DFT results

ωB97M-V//ωB97X-D3(BJ) predicts that the gas-phase dissociation Ir(hfac)(C2H4)⁺ → Ir(hfac)⁺ + C2H4 (hfac: hexafluoroacetylacetonato) (remark: not checked against measurements) has a ΔE of dissociation at 0 K of 2.61 eV.
optB88-vdW//r2SCAN+rVV10 predicts that the reaction Ru(EtCp)2 → C14H17Ru* + H* (by C-H scission, and then H2O leaves to the gas; Ru(EtCp)2 = bis(ethylcyclopentadienyl)ruthenium) at a full inhibitor layer of acetylacetone (enol) (bound by Hacac + OH* → C5H7O2* + H2O; 2.8 per nm²), less one molecule per cell, on wz-CoO(0001) with 5.7 bridging OH nm⁻², as a model of the native oxide on cobalt (1.40 nm² supercell) (remark: not checked against measurements; an unconfirmed saddle; this method nearly closes the oxide's gap) has a transition-state energy referenced to the reactants at infinite separation of 0.21 eV, an activation barrier from the adsorbed state of 1.23 eV and a ΔE‡ shift of the TS level by the inhibitor (inhibited − uninhibited, best site on each) of 0.24 eV.